DFT results

[PET-OMat-S (machine-learned potential)] ZrCuSiAs-type LaZnAsO, substitutional Hg on the Zn site, 1 in 8: substitution energy = 1.10 eV